Relaxed structures from a DFT study of interstitial Be at the B core of the 30° Shockley partial in BAs (F-43m)

They can include metastable forms and reference structures, such as a clean host or a free molecule. Learned potentials proposed many of the starting structures, and made any amorphous part.

The defect in the dipole's cell (As288B288Be, charge +1), relaxed in r2SCAN:
577
Lattice="18.0959 -16.6167 0.8433 17.1672 16.6167 -0.6945 0 0 13.5337" pbc="T T T"
As 10.553 7.949 -0.267
B 12.533 8.623 -0.178
B 24.256 8.637 -0.205
As 12.552 10.699 -0.16
B 14.576 3.105 -0.053
As 14.525 5.177 -0.112
As 20.395 5.178 -0.087
B 16.481 5.865 -0.089
B 22.334 5.875 -0.13
As 16.463 7.937 -0.104
As 22.316 7.937 -0.142
B 18.418 8.624 -0.099
As 18.426 10.696 -0.077
B 14.526 11.393 -0.092
B 20.377 11.383 -0.095
As 18.506 2.413 -0.014
B 20.442 3.11 -0.039
As 14.591 13.472 -0.025
As 20.405 13.455 -0.04
B 16.56 14.164 -0.002
As 16.66 -0.352 0.094
B 12.797 0.334 0.081
B 18.59 0.341 0.074
B 22.634 -2.412 0.217
As 10.904 -0.385 0.155
B 10.938 -2.47 0.26
As 24.71 -5.857 0.377
B 9.05 -5.301 0.405
As 9.052 -3.281 0.4
As 26.694 -3.029 0.414
As 7.089 -5.935 0.503
B 26.685 -5.139 0.466
B 5.178 -2.472 0.609
B 28.741 -2.419 0.718
As 5.229 -0.37 0.742
B 3.346 0.353 0.828
As 34.777 -0.356 0.973
As 28.989 -0.345 1.009
B 32.856 0.352 1.02
As 3.548 2.436 1.009
B 5.553 3.113 1.083
As 5.595 5.191 1.159
B 29.13 3.189 1.271
As 29.142 5.24 1.316
B 7.58 5.855 1.321
As 27.191 2.559 1.409
B 9.564 8.664 1.389
As 9.648 2.367 1.501
As 11.563 5.172 1.496
As 23.321 5.191 1.549
B 25.252 5.907 1.451
As 13.516 7.944 1.538
As 25.239 7.958 1.458
B 27.262 0.527 1.59
B 11.607 3.093 1.567
B 23.364 3.122 1.595
As 17.468 5.175 1.613
B 13.528 5.865 1.559
B 19.415 5.864 1.603
As 19.394 7.932 1.589
B 15.481 8.629 1.582
B 21.341 8.62 1.56
As 15.494 10.706 1.606
As 21.341 10.684 1.577
B 17.458 11.392 1.623
As 8.095 -0.562 1.749
As 25.381 -0.328 1.709
B 21.533 0.349 1.738
As 15.573 2.412 1.665
As 21.435 2.42 1.654
B 17.518 3.104 1.664
As 17.502 13.467 1.686
B 19.459 14.162 1.677
B 17.751 -13.474 1.847
As 13.745 -0.36 1.807
As 19.598 -0.35 1.769
B 9.904 0.315 1.812
B 15.675 0.341 1.775
As 15.794 -14.172 1.856
As 17.799 -11.401 1.91
B 19.76 -10.713 1.926
B 15.866 -7.945 1.948
As 15.849 -5.876 1.937
B 17.795 -5.186 1.926
As 17.747 -3.114 1.876
As 23.638 -3.101 1.948
B 13.836 -2.433 1.89
B 19.691 -2.423 1.873
B 13.918 -10.697 1.957
As 13.92 -8.634 1.979
As 19.777 -8.638 1.952
B 21.741 -7.953 1.994
As 21.731 -5.875 1.974
B 11.944 -5.211 1.994
B 23.692 -5.181 2.033
As 11.912 -3.143 1.953
B 25.583 -2.39 2.003
As 25.693 -8.662 2.14
B 10.022 -7.981 2.082
As 10.014 -5.931 2.089
B 8.069 -2.568 2.081
As 27.675 -5.851 2.206
B 6.117 -5.253 2.216
B 29.675 -5.208 2.346
As 6.13 -3.2 2.252
As 29.728 -3.145 2.399
B 6.348 0.319 2.412
B 31.715 -2.454 2.502
As 2.389 -0.36 2.501
B 0.471 0.35 2.549
As 31.885 -0.357 2.7
B 29.989 0.373 2.757
As 6.556 2.387 2.769
As 30.068 2.467 2.925
B 28.172 5.915 3.037
B 8.578 3.031 3.095
B 26.229 3.235 3.149
As 8.578 5.14 3.058
As 26.216 5.265 3.133
As 10.552 7.956 3.116
B 27.289 0.487 3.155
B 10.553 5.856 3.152
As 22.32 7.935 3.239
B 12.528 8.641 3.214
B 24.264 8.628 3.174
As 12.541 10.728 3.234
As 12.618 2.403 3.307
As 24.336 2.444 3.295
B 14.572 3.102 3.331
B 20.45 3.106 3.342
As 14.523 5.175 3.271
As 20.401 5.176 3.294
B 16.48 5.864 3.293
B 22.342 5.872 3.251
As 16.463 7.937 3.278
B 18.419 8.625 3.283
As 18.428 10.698 3.304
B 14.519 11.4 3.298
B 20.382 11.385 3.286
As 20.419 13.459 3.338
B 24.406 0.362 3.425
As 18.513 2.413 3.367
As 14.563 13.478 3.371
B 16.538 14.166 3.392
As 18.705 -14.176 3.527
As 16.677 -0.352 3.471
As 22.493 -0.342 3.463
B 12.739 0.333 3.485
B 18.61 0.341 3.451
B 14.844 -13.461 3.575
B 20.679 -13.478 3.55
As 14.88 -11.392 3.633
As 20.732 -11.406 3.619
B 16.831 -10.706 3.612
As 16.842 -8.634 3.636
B 18.795 -7.947 3.64
As 18.781 -5.875 3.627
B 14.867 -5.191 3.629
B 20.736 -5.188 3.648
As 14.824 -3.121 3.583
As 20.687 -3.114 3.591
B 10.925 -2.458 3.646
B 16.759 -2.424 3.556
B 22.635 -2.414 3.612
As 10.808 -0.392 3.559
B 22.707 -10.727 3.681
As 11.003 -8.654 3.748
As 22.727 -8.646 3.702
B 12.944 -7.953 3.683
As 12.929 -5.89 3.674
B 24.695 -7.962 3.798
As 24.697 -5.872 3.762
B 9.026 -5.238 3.793
B 26.651 -5.14 3.841
As 9.014 -3.171 3.791
As 26.601 -3.04 3.766
As 7.087 -5.932 3.884
B 5.207 -2.477 3.988
Be 28.689 -2.414 4.13
As 5.345 -0.39 4.099
B 3.418 0.344 4.181
As 34.753 -0.355 4.375
B 32.83 0.353 4.431
As 3.562 2.43 4.383
As 29.034 -0.298 4.511
B 5.559 3.107 4.456
As 5.599 5.188 4.536
B 27.143 0.579 4.69
B 29.14 3.199 4.673
As 29.146 5.246 4.708
B 7.583 5.855 4.703
As 27.195 2.596 4.837
B 9.564 8.67 4.773
As 9.622 2.357 4.89
As 11.557 5.167 4.88
As 23.317 5.192 4.939
B 13.526 5.861 4.941
B 25.249 5.909 4.858
As 13.515 7.941 4.921
As 25.238 7.96 4.852
B 21.34 8.618 4.941
As 15.577 2.412 5.044
As 21.429 2.419 5.045
B 11.594 3.083 4.951
B 17.52 3.103 5.044
B 23.355 3.125 4.988
As 17.469 5.174 4.993
B 19.416 5.863 4.984
As 19.394 7.931 4.97
B 15.482 8.626 4.964
As 15.497 10.703 4.986
As 21.338 10.68 4.961
B 17.461 11.391 5.005
B 15.686 0.34 5.143
B 21.515 0.347 5.145
As 17.508 13.466 5.064
B 19.466 14.162 5.053
As 15.785 -14.17 5.249
B 17.746 -13.472 5.234
As 13.763 -0.36 5.17
As 19.587 -0.351 5.166
As 25.407 -0.323 5.169
B 9.798 0.302 5.248
As 17.797 -11.4 5.295
B 13.92 -10.692 5.344
B 19.759 -10.711 5.311
As 19.777 -8.636 5.337
B 15.866 -7.943 5.333
As 15.848 -5.875 5.322
B 17.794 -5.186 5.311
As 11.915 -3.144 5.328
As 17.745 -3.114 5.262
B 13.84 -2.433 5.267
B 19.688 -2.423 5.262
As 13.921 -8.631 5.365
B 21.741 -7.951 5.379
As 21.732 -5.873 5.361
B 11.946 -5.212 5.371
B 23.695 -5.177 5.421
As 23.644 -3.096 5.362
B 25.598 -2.384 5.407
As 25.694 -8.661 5.522
B 10.023 -7.982 5.453
As 10.016 -5.933 5.451
B 8.044 -2.562 5.547
As 27.674 -5.841 5.588
B 6.112 -5.259 5.602
As 6.117 -3.209 5.65
B 29.672 -5.196 5.78
As 29.736 -3.117 5.893
B 31.71 -2.443 5.938
As 8.036 -0.558 5.911
As 2.42 -0.36 5.859
B 6.236 0.337 5.85
B 0.502 0.351 5.911
As 31.838 -0.342 6.122
B 29.919 0.438 6.24
As 6.531 2.399 6.163
As 30.059 2.496 6.347
As 8.574 5.141 6.444
B 28.169 5.92 6.43
B 8.568 3.035 6.483
As 26.223 5.241 6.539
B 10.552 5.853 6.535
As 10.554 7.951 6.498
B 26.235 3.184 6.577
B 22.334 5.875 6.635
As 22.316 7.937 6.622
B 12.534 8.623 6.603
B 24.256 8.637 6.557
As 12.553 10.703 6.62
As 12.627 2.404 6.686
As 24.329 2.446 6.685
B 14.577 3.104 6.711
B 20.441 3.109 6.727
As 14.526 5.176 6.653
As 20.395 5.178 6.677
B 16.482 5.864 6.676
As 16.464 7.937 6.66
B 18.419 8.623 6.666
As 18.427 10.695 6.688
B 14.528 11.393 6.68
B 20.378 11.383 6.669
As 20.406 13.454 6.724
B 12.798 0.333 6.846
B 18.59 0.341 6.839
B 24.434 0.374 6.826
As 18.506 2.413 6.751
As 14.597 13.471 6.756
B 16.564 14.165 6.778
As 18.716 -14.175 6.905
B 20.689 -13.478 6.927
B 16.753 -2.424 6.941
As 10.905 -0.385 6.92
As 16.66 -0.352 6.857
As 22.51 -0.342 6.857
B 14.844 -13.455 6.969
As 14.881 -11.388 7.021
As 20.738 -11.404 6.999
B 16.832 -10.703 6.998
As 16.843 -8.633 7.021
B 18.796 -7.946 7.024
As 18.781 -5.874 7.012
B 14.863 -5.189 7.014
B 20.735 -5.186 7.033
As 14.818 -3.12 6.967
As 20.683 -3.112 6.98
B 10.938 -2.47 7.025
B 22.628 -2.414 7.006
B 22.713 -10.726 7.062
As 10.997 -8.643 7.135
As 22.733 -8.641 7.085
B 12.941 -7.95 7.069
As 12.924 -5.887 7.059
As 24.709 -5.856 7.148
B 24.706 -7.953 7.181
B 9.05 -5.302 7.169
B 26.684 -5.134 7.239
As 9.052 -3.281 7.164
As 26.693 -3.026 7.191
As 7.089 -5.936 7.265
B 5.178 -2.472 7.373
As 5.232 -0.37 7.505
B 28.731 -2.383 7.552
B 3.35 0.354 7.591
As 34.794 -0.356 7.739
B 32.883 0.356 7.789
As 3.551 2.437 7.774
B 5.554 3.113 7.849
As 28.867 -0.291 7.917
As 5.596 5.192 7.925
B 29.118 3.201 8.076
As 29.139 5.246 8.101
B 7.581 5.856 8.088
B 25.238 5.937 8.232
As 25.231 7.977 8.229
B 9.568 8.659 8.157
As 9.648 2.366 8.267
As 27.182 2.535 8.272
B 11.607 3.091 8.332
As 11.564 5.17 8.262
As 23.312 5.202 8.32
B 13.531 5.858 8.327
As 13.52 7.935 8.306
B 15.484 8.624 8.348
B 21.341 8.622 8.325
As 21.341 10.684 8.342
As 15.572 2.411 8.43
As 21.422 2.423 8.426
B 17.516 3.104 8.429
B 23.346 3.136 8.37
As 17.467 5.174 8.378
B 19.414 5.865 8.368
As 19.394 7.933 8.354
As 15.5 10.7 8.372
B 17.463 11.39 8.39
B 19.468 14.162 8.444
As 8.095 -0.563 8.514
As 19.58 -0.35 8.542
B 15.674 0.341 8.54
B 21.503 0.35 8.52
As 17.515 13.465 8.454
As 15.807 -14.168 8.627
B 17.76 -13.47 8.614
As 17.743 -3.114 8.646
B 19.683 -2.422 8.646
As 13.745 -0.36 8.572
As 25.389 -0.299 8.552
B 9.905 0.314 8.578
As 17.803 -11.398 8.677
B 13.917 -10.693 8.73
B 19.764 -10.711 8.694
As 13.92 -8.631 8.748
As 19.78 -8.636 8.719
B 15.866 -7.943 8.717
As 15.848 -5.875 8.705
As 21.735 -5.872 8.744
B 17.793 -5.185 8.694
As 11.911 -3.141 8.719
As 23.661 -3.096 8.737
B 13.835 -2.432 8.656
B 21.744 -7.95 8.761
B 11.944 -5.208 8.761
B 23.698 -5.175 8.805
B 8.07 -2.568 8.846
B 25.618 -2.364 8.792
As 25.695 -8.661 8.906
B 10.02 -7.974 8.851
As 10.013 -5.926 8.856
B 27.168 0.574 8.942
As 27.68 -5.858 8.972
B 6.117 -5.252 8.98
As 6.131 -3.2 9.016
B 29.669 -5.2 9.137
As 29.714 -3.116 9.221
B 6.348 0.318 9.178
B 31.721 -2.444 9.289
As 2.4 -0.36 9.266
B 0.489 0.352 9.312
As 31.919 -0.355 9.455
B 30.039 0.352 9.526
As 6.556 2.387 9.535
As 30.09 2.457 9.697
As 8.578 5.138 9.825
B 28.166 5.931 9.81
B 8.578 3.029 9.862
B 26.206 3.294 9.916
As 26.203 5.299 9.907
B 10.555 5.851 9.918
As 10.555 7.948 9.882
B 24.258 8.641 9.944
As 14.525 5.17 10.038
B 22.334 5.881 10.019
As 16.465 7.935 10.045
As 22.316 7.942 10.007
B 12.531 8.628 9.979
As 12.549 10.712 9.997
As 12.618 2.402 10.074
As 18.506 2.415 10.135
As 24.323 2.46 10.058
B 14.573 3.099 10.098
B 20.44 3.112 10.111
As 20.395 5.18 10.062
B 16.481 5.862 10.061
B 18.421 8.623 10.05
As 18.432 10.696 10.072
B 14.526 11.393 10.063
B 20.385 11.385 10.053
As 14.581 13.47 10.133
As 20.425 13.458 10.106
As 16.67 -0.351 10.24
As 22.469 -0.338 10.238
B 18.598 0.343 10.221
B 24.357 0.368 10.182
B 16.553 14.165 10.157
As 18.715 -14.174 10.293
B 14.857 -13.461 10.342
B 20.686 -13.475 10.317
B 16.754 -2.423 10.324
As 10.808 -0.392 10.326
B 12.739 0.333 10.251
As 14.885 -11.392 10.4
As 20.737 -11.402 10.386
B 16.834 -10.704 10.379
B 22.712 -10.722 10.448
As 16.843 -8.633 10.403
B 18.797 -7.946 10.407
As 12.928 -5.886 10.441
As 18.781 -5.874 10.394
B 14.866 -5.189 10.397
B 20.736 -5.186 10.416
As 14.821 -3.12 10.35
As 20.687 -3.114 10.36
B 10.925 -2.457 10.413
B 22.636 -2.409 10.383
As 11.002 -8.643 10.517
As 22.734 -8.639 10.469
B 12.943 -7.947 10.451
As 24.713 -5.856 10.529
B 24.708 -7.952 10.565
B 9.025 -5.234 10.561
B 26.691 -5.141 10.617
As 9.013 -3.168 10.558
As 26.705 -3.035 10.565
As 7.084 -5.924 10.653
B 5.211 -2.477 10.756
B 27.237 0.567 10.774
B 28.748 -2.401 10.89
As 5.347 -0.39 10.867
B 3.42 0.344 10.95
As 34.775 -0.356 11.134
As 29.007 -0.325 11.155
B 32.864 0.352 11.178
As 3.564 2.43 11.151
B 5.56 3.106 11.223
As 5.6 5.188 11.303
B 29.14 3.197 11.411
As 27.218 2.521 11.485
As 29.148 5.243 11.466
B 7.583 5.853 11.469
B 9.567 8.658 11.54
As 11.558 5.164 11.648
B 25.239 5.932 11.621
As 25.233 7.974 11.622
As 9.621 2.356 11.657
B 11.594 3.082 11.719
B 23.343 3.136 11.745
As 23.311 5.202 11.704
B 13.527 5.855 11.707
As 13.518 7.932 11.685
As 19.393 7.932 11.74
B 15.484 8.623 11.73
B 21.339 8.62 11.712
As 21.338 10.682 11.731
As 25.525 -0.283 11.791
As 15.575 2.412 11.813
As 21.421 2.424 11.809
B 17.518 3.104 11.814
As 17.468 5.175 11.763
B 19.414 5.865 11.753
As 15.5 10.7 11.754
B 17.464 11.39 11.771
As 17.516 13.465 11.83
B 19.472 14.161 11.819
As 13.761 -0.359 11.939
As 19.576 -0.35 11.934
B 15.684 0.341 11.913
B 21.496 0.351 11.906
As 15.801 -14.172 12.01
B 17.756 -13.471 12
As 17.742 -3.115 12.028
B 13.838 -2.432 12.035
B 19.682 -2.422 12.026
B 9.797 0.302 12.016
As 17.801 -11.398 12.061
B 13.921 -10.692 12.107
B 19.762 -10.709 12.078
As 13.922 -8.631 12.13
As 19.78 -8.634 12.103
B 15.866 -7.943 12.1
B 21.745 -7.947 12.145
As 15.848 -5.875 12.089
As 21.739 -5.867 12.125
B 11.946 -5.209 12.139
B 17.793 -5.185 12.077
As 11.915 -3.142 12.096
As 23.676 -3.083 12.111
B 10.02 -7.975 12.221
As 10.015 -5.928 12.219
B 23.705 -5.168 12.185
B 25.647 -2.351 12.155
As 25.696 -8.663 12.289
B 8.044 -2.562 12.316
As 27.678 -5.859 12.356
B 6.112 -5.257 12.373
As 6.117 -3.208 12.42
B 29.667 -5.204 12.518
As 29.709 -3.123 12.579
As 2.42 -0.361 12.63
B 6.236 0.336 12.62
B 31.709 -2.443 12.67
As 8.036 -0.558 12.681
B 0.501 0.351 12.682
As 31.863 -0.35 12.842
B 29.946 0.374 12.883
As 6.53 2.398 12.931
As 30.058 2.459 13.067
B 26.249 3.161 13.244
As 8.573 5.14 13.211
B 28.172 5.918 13.182
B 8.567 3.035 13.25
As 26.232 5.226 13.267
B 10.551 5.852 13.303
As 24.338 2.449 13.42
B 24.472 0.387 13.49
As 12.627 2.404 13.454
As 22.532 -0.339 13.584
As 18.717 -14.175 13.673
B 14.84 -13.468 13.723
B 20.689 -13.478 13.696
As 14.818 -3.12 13.735
As 20.687 -3.11 13.734
B 16.753 -2.424 13.708
As 14.878 -11.396 13.781
As 20.738 -11.404 13.766
B 16.83 -10.707 13.762
B 22.713 -10.726 13.829
As 16.842 -8.635 13.786
B 12.941 -7.951 13.833
B 18.796 -7.947 13.79
As 12.924 -5.887 13.825
As 18.782 -5.874 13.776
B 14.863 -5.189 13.78
B 20.737 -5.185 13.796
As 10.997 -8.644 13.897
As 22.733 -8.642 13.851
B 24.706 -7.954 13.947
